transition-state theory on r2SCAN+rVV10 gives the reaction HfCl4 → HfCl4* (between the inhibitors) at a full inhibitor layer of phenylphosphonic acid (bound by PhPO3H2 → PC6H6O3* + ½ H2; 4.7 per nm²), less one molecule per cell, on clean (111) surface of copper (1.48 nm² periodic slab, gas held at 10 Pa) (remark: not checked against measurements; from a constrained structure, not a true saddle; the inhibitors move aside, over an unknown barrier; the top may be a constrained point on the way into the layer; with estimated vibrations) an Arrhenius activation energy at 250 °C, relative to the adsorbed state of 0.35 eV, a log10 A (s⁻¹), reaction from the adsorbed state, 250 °C of 12.1, a log10 of the surface reaction rate constant relative to the adsorbed state, k in s⁻¹, T = 250 °C of 8.7, a log10(k_rev/s⁻¹) at 250 °C of -7.5 and a log10 of the reaction probability per surface collision at 250 °C of -2.9.

transition-state theory on optB88-vdW//r2SCAN+rVV10 gives the reaction [C6H6N]H* + Ru(EtCp)2 → [C6H6N]Ru(EtCp)* + EtCpH (Ru(EtCp)2 = bis(ethylcyclopentadienyl)ruthenium) at a full inhibitor layer of aniline (bound by aniline → aniline*; 3.3 per nm²) on amorphous HfO2 with 6.7 F per nm² (1.19 nm² cell, gas at 10 Pa) (remark: not checked against measurements; a higher saddle may lie on the way; a spectator ligand has slipped on or left its metal; one patch of a glass that a learned potential made; the slab has a lower form; with estimated vibrations) an Arrhenius activation energy at 250 °C, relative to the adsorbed state of 4.12 eV, a log10 of the surface reaction rate constant relative to the adsorbed state, k in s⁻¹, T = 250 °C of -26.4, a log10(k_rev/s⁻¹) at 250 °C of 5.7 and a log10 of the reaction probability per surface collision at 250 °C of -35.4.

transition-state theory on optB88-vdW//r2SCAN+rVV10 predicts that the reaction Mo(PhEt)2 → Mo(PhEt)* + PhEt (Mo(PhEt)2 = bis(ethylbenzene)molybdenum) on amorphous MoO3 with 4.1 OH per nm² (a model of molybdenum's native oxide) (1.46 nm² cell, gas at 10 Pa) (remark: r2SCAN+rVV10 missed its lab check on sticking probabilities; a lower path may exist; an upper limit; from a constrained structure, not a true saddle; one patch of a glass that a learned potential made; with estimated vibrations) has an Arrhenius activation energy at 250 °C, relative to the adsorbed state of 0.82 eV, a log10 of the surface reaction rate constant relative to the adsorbed state, k in s⁻¹, T = 250 °C of 4.7 and a log10 of the reaction probability per surface collision at 250 °C of 0.0.

transition-state theory on r2SCAN+rVV10 gives the reaction C2F3O2* + H2 → CF3COOH + H* at a full inhibitor layer of CF3COOH (bound by CF3COOH → C2O2F3* + ½ H2; 5.6 per nm²) on bare TiN(100) slab (1.78 nm² periodic slab, gas held at 10 Pa) (remark: this method missed its lab check on layers' densities and losses; a higher saddle may lie on the way) an Arrhenius activation energy at 250 °C, relative to the adsorbed state of 1.62 eV, a log10 A (s⁻¹), reaction from the adsorbed state, 250 °C of 8.8, a log10 of the surface reaction rate constant relative to the adsorbed state, k in s⁻¹, T = 250 °C of -6.8, a log10(k_rev/s⁻¹) at 250 °C of 12.5 and a log10 of the reaction probability per surface collision at 250 °C of -25.8.

transition-state theory on optB88-vdW//r2SCAN+rVV10 predicts that the reaction HfCl4 → HfCl3* + Cl* at a full inhibitor layer of octylphosphonic acid (bound by OctPO3H2 → PC8H18O3* + ½ H2; 5.4 per nm²), less one molecule per cell, on bare W(110) (1.48 nm² cell, gas at 10 Pa) (remark: not checked against measurements; a structure isn't fully relaxed; an upper limit; from a constrained structure, not a true saddle; the reference layer relaxed to a lower form; the top may be a constrained point on the way into the layer; the true top may be higher; with estimated vibrations) has an Arrhenius activation energy at 250 °C, relative to the adsorbed state of 2.04 eV, a log10 of the surface reaction rate constant relative to the adsorbed state, k in s⁻¹, T = 250 °C of -8.1 and a log10 of the reaction probability per surface collision at 250 °C of -20.8.

transition-state theory on HSE06-D3(BJ)//r2SCAN+rVV10 gives the reaction Ru(C5H5)(CO)2* + H2 → RuH(C5H5)(CO)2* + H* (with that H on an atom that held the fragment) on β-Si3N4(0001) with 6.0 OH and 6.0 NH per nm², carrying the product of O-H* + RuCpEt(CO)2 → O-Ru(C5H5)(CO)2* + C2H6 (1.50 nm² periodic slab, gas held at 10 Pa) (remark: not checked against measurements; the slab has a lower form) an Arrhenius activation energy at 250 °C, relative to the adsorbed state of 1.48 eV, a log10 of the surface reaction rate constant relative to the adsorbed state, k in s⁻¹, T = 250 °C of -2.8 and a log10 of the reaction probability per surface collision at 250 °C of -15.6.

transition-state theory on optB88-vdW//r2SCAN+rVV10 predicts that the reaction O-H* + Ru(tmm)(CO)3 → O-Ru(CO)3(tmm·H)* (Ru(tmm)(CO)3 = tricarbonyl(trimethylenemethane)ruthenium) at a full inhibitor layer of (tert-butyl)(dimethylamino)dimethylsilane (bound by SiMe2(tBu)(NMe2) + H* → SiC6H15* + C2H7N; 0.7 per nm²) on model SiOCH: methylated a-SiO2, 2.8 Si-CH3 nm⁻², 1.4 OH nm⁻² (1.45 nm² periodic slab, gas held at 10 Pa) (remark: not checked against measurements; one patch of a glass that a learned potential made; the slab may have a lower form; with estimated vibrations) has an Arrhenius activation energy at 250 °C, relative to the adsorbed state of 1.73 eV, a log10 of the surface reaction rate constant relative to the adsorbed state, k in s⁻¹, T = 250 °C of -3.6, a log10(k_rev/s⁻¹) at 250 °C of 4.8 and a log10 of the site-normalized forward reaction rate in s⁻¹ at 250 °C, treating the reaction as irreversible of -10.6.

transition-state theory on optB88-vdW//r2SCAN+rVV10 predicts that the reaction SiH2(NEt2)2 → SiH(NEt2)2* + H* (SiH2(NEt2)2 = bis(diethylamino)silane) at a full inhibitor layer of butanethiol (bound by BuSH → C4H9S* + ½ H2; 5.7 per nm²), less one molecule per cell, on clean (0001) surface of ruthenium (1.57 nm² periodic slab, gas held at 10 Pa) (remark: not checked against measurements; an unconfirmed saddle; with estimated vibrations) has an Arrhenius activation energy at 250 °C, relative to the adsorbed state of 1.54 eV, a log10 of the surface reaction rate constant relative to the adsorbed state, k in s⁻¹, T = 250 °C of -3.4, a log10(k_rev/s⁻¹) at 250 °C of 10.8 and a log10 of the reaction probability per surface collision at 250 °C of -14.7.